First-principles data

Q: What does r2SCAN meta-GGA give for a neutral Pb vacancy in Pb4PtIr3O14 (space group R-3m) (Pb-rich)?
A: The formation energy is 2.72 eV.

Q: What does r2SCAN meta-GGA give for neutral V_N in orthorhombic ZnEr3N (space group Pnma, no. 62) (under nitrogen-rich conditions)?
A: The formation energy is 4.74 eV.

Task: estimate the r2SCAN meta-GGA result for neutral V_N in orthorhombic ZrTh2N4 (space group Pbam, no. 55) (under nitrogen-rich conditions).
Answer: formation energy 1.76 eV

Task: estimate the r2SCAN+rVV10 result for neutral V_K in monoclinic KF·4H2O (space group P21/c, no. 14) (under potassium-rich conditions).
Answer: formation energy 6.11 eV